{"compound": "C12H16CoN2O8", "space_group": "Imm2, orthorhombic", "method": "r²SCAN+rVV10", "magnetic moment [μB per atom]": 0.00}
{"compound": "RbLiCd3O4", "space_group": "Cm, monoclinic", "method": "DFT-r2SCAN", "formation energy [eV per atom]": -1.38}
{"compound": "Y2NiPt4Ga3", "space_group": "P-4m2", "method": "DFT-r2SCAN", "width of the hyperbolic frequency range [eV]": 0.00, "mean imaginary part of the interband dielectric function from 800 to 2500 nm": 41}
{"compound": "RbHg3Br7", "space_group": "C2/m, monoclinic", "method": "r²SCAN+rVV10", "average QTAIM atomic volume of Rb [Å3]": 29.9, "average QTAIM atomic volume of Hg [Å3]": 24.0, "average QTAIM atomic volume of Br [Å3]": 35.3}